First-principles data

AlIrRuHf [#216] by HSE06 → volume 15.1 Å³/atom
spinel Ge₂SiN₄ by DD-RSH-CAM → calculated band gap 3.67 eV
BaSnZnSb2 [Cmc21] by PET-OMAD-S (machine-learned potential) (remark: without LO-TO splitting) → highest zone-center phonon 147 cm-1
AgPtCd₂ [#47] by MS-PBEl → density of states within about 0.2 eV of the Fermi level 0.320 states/eV per atom, mean Fermi velocity 9.776 10⁵ m/s
CsKPbF6 [P3m1] by r²SCAN → volume 18.2 Å³/atom
Ti₂ZnMg₃O₈ [#166] by HLE17 → calculated band gap 3.94 eV
Ti₂Te [#194] by PBEsol → formation energy -0.34 eV/atom
Ba4Pt [Pm-3m] by WC → volume 48.8 Å³/atom